Simulation summary

Calculations on the reaction Al(CH2CHCH2)Cl* → AlCl* + CH2CHCH2* on Al/Ir-terminated IrAl(110) with rev-vdW-DF2 yield a stretched Al-C bond length in the TS geometry (bond breaking) of 2.99 Å, a TS imaginary mode frequency with a frozen slab (absolute value) of 125 cm^-1, a net QTAIM charge on the adsorbate in the transition state of 0.47 e and a ZPE correction to E_a,fwd of -0.02 eV. Calculations on the elementary reaction Al(CH3)3* → Al(CH3)2* + CH3* on the Al-terminated (001) surface of θ-phase CuAl2 with copper preadsorbed at 21.9 atoms/nm² (surface cell area 1.46 nm²) with rev-vdW-DF2 (remark: the layer has a lower arrangement that the search missed; the barrier may be too high, as the path starts above the reactants' lowest state; the surface itself rearranges; counts from the reactant's rearranged layer; the top may be too high, as its layer is in a higher form than the reactant's; the layer is metastable) yield a stretched Al-C bond length in the TS geometry (bond breaking) of 2.68 Å, a TS imaginary mode frequency with a frozen slab (absolute value) of 93 cm^-1, a net QTAIM charge on the adsorbate in the transition state of 0.32 e and a ZPE correction to E_a,fwd of 0.00 eV. With rev-vdW-DF2, we obtain for Al(CH3)ClI* dissociation into AlClI* and CH3* on the Al/Sc-terminated Al3Sc(111) surface a stretched Al-C bond length in the TS geometry (bond breaking) of 2.40 Å, a TS imaginary mode frequency with a frozen slab (absolute value) of 162 cm^-1, a net QTAIM charge on the adsorbate in the transition state of -1.19 e and a ZPE correction to E_a,fwd of -0.03 eV.